Compound & Case & Method & Remark & Result \\
\hline
(La, Ta) co-doped monoclinic ZrO$_2$ (P21/c) with 6.25% La and 6.25% Ta on the cation sites & clamped to the polar phase's (001) plane at -2% biaxial strain, in its own lowest orientation, one quasi-random Zr28La2Ta2O64 cell & r2SCAN+rVV10 & not checked against measurements & shortest edge of the pseudocubic cell 4.995 Å; middle edge of the pseudocubic cell 5.185 Å; longest edge of the pseudocubic cell 5.371 Å \\
a-SiO$_2$ (4.1 OH/nm²) & reaction O-H* + HfCp(NMe2)3 → O-Hf(C5H5)(NMe2)2* + HNMe2 (HfCp(NMe2)3 = (cyclopentadienyl)tris(dimethylamido)hafnium) at a full inhibitor layer of pivalic acid (bound by tBuCOOH + OH* → C5H9O2* + H2O; 2.8 per nm²), 1.45 nm² cell, gas at 10 Pa & transition-state theory on HSE06-D3(BJ)//r2SCAN+rVV10 & not checked against measurements; a spectator ligand has slipped on or left its metal; one patch of a glass that a learned potential made; the slab has a lower form; with estimated vibrations & log10 of the net rate per site in s⁻¹, ignoring competing reactions (150 °C) -15.2; log10 of the net rate per site in s⁻¹, ignoring competing reactions (250 °C) -13.5; log10 of the net rate per site in s⁻¹, ignoring competing reactions (350 °C) -12.3 \\
the 180° domain wall on (21-30) in wurtzite Ga0.500Sc0.500N & an IDB* with a kink every 2½ cells, whose step moves those kinks, one random arrangement of 216 sites & LDA on r2SCAN+rVV10 geometries & not checked against measurements & wall energy 191 mJ/m² \\
hydroxylated m-HfO$_2$($\bar{1}$11) with terminal and bridging OH coverages of 2.3 and 2.3 nm⁻² & Mo atom (in C5MoO5; bonded to 5 C, and to O of the surface) of the adsorbed product of the step Mo(CO)6 → Mo(CO)5* + CO, coverage 0.76 per nm² & HSE06 ΔSCF on r2SCAN+rVV10 geometries & its lab check passed, but had no case like this; its calibration, in a metal, may not carry over; the product may have lower forms; less sure for a transition metal in a compound & core-level Mo 3d5/2 binding energy (from the vacuum level of the adsorbate-free surface, calibrated to one measured line) 233.61 eV \\